Computed values

r2SCANh gives AlLaCaBaSe$_5$ (Fmmm) a calculated band-gap energy of 2.1 eV.
r2SCANh predicts that Al$_5$Ru$_2$Ba (C2/m) has a calculated density of 4.70 g/cm3 and an E$_{hull}$ (compound itself excluded from the hull) of 188 meV atom⁻¹.
r2SCAN gives Hf$_3$Mg$_2$Li$_2$N$_6$ (R$\bar{3}$m) a volume of 11 Å³ per atom.
As measured, MgSiO3 (enstatite, Pbca) has a formation enthalpy of -1545.1 kJ/mol (298 K). HSE06 gives high-pressure clinoenstatite (MgSiO3) (C2/c) a heat of formation of -2.9 eV/atom.
r2SCAN predicts that ScZnCuO$_3$ (R3m) has an electronic contribution to the dielectric constant from r2SCAN of 4.89.
BEEF-vdW, on RPBE's structures predicts that the Au$_8$GeAs$_{15}$(100) surface (P1) (slab: large) has a BEEF-vdW-computed energy of adsorption for COOH of 0.12 eV, a BEEF-vdW-computed energy of adsorption for HCOO of -0.34 eV and a ΔΔE_ads(COOH − HCOO) calculated with BEEF-vdW of 0.46 eV.
r2SCANh gives SnSrAs$_2$ (Fdd2) a total magnetic moment per atom of 0.0 μ_B/atom.
r2SCAN gives Sc3HfN4 (Pm-3m) a bulk modulus B of 234 GPa.
r2SCAN gives HgCu$_2$GeSeS$_3$ (Cm) a calculated density of 5.78 g/cm3, an E$_{hull}$ (compound itself excluded from the hull) of 24 meV atom⁻¹ and an energy of cohesion of 3.30 eV/atom.
r2SCAN predicts that the (001) surface of V5S8 (C2/m) (remark: on the first side of (001), O next to V, H to S) has an energy barrier for dissociating gaseous H$_2$O on the surface (r²SCAN) of 0.23 eV, a H$_2$O dissociation barrier relative to the adsorbed molecule at the r2SCAN level of 0.77 eV, a H$_2$O dissociation TS energy (r2SCAN) of 0.23 eV and a r2SCAN energy of H$_2$O fragments coadsorbed on neighboring sites of -0.20 eV.
r2SCAN+rVV10 gives ordered Mg$_{0.25}$Cd$_{0.25}$Zn$_{0.5}$Se (R3m) a shear modulus of 21 GPa and an E of 56 GPa.
r2SCAN+rVV10 gives La3IrC4 (C2/m) a total magnetic moment per atom of 0.0 μ_B/atom.
r2SCAN gives Th$_2$Al$_6$La$_3$CaO$_{18}$ (C2) a heat of formation of -3.5 eV/atom.
r2SCAN predicts that ThBaAs$_2$ (R$\bar{3}$m) has a shear modulus of 37 GPa and an E of 93 GPa.
r2SCAN predicts that Al$_3$YC$_3$ (P$\bar{3}$1m) has a bulk modulus B of 147 GPa.
HSE06 predicts that BaRb$_2$Si$_2$Te$_2$O$_{12}$ (R$\bar{3}$) has a calculated minimum direct band gap of 5.31 eV.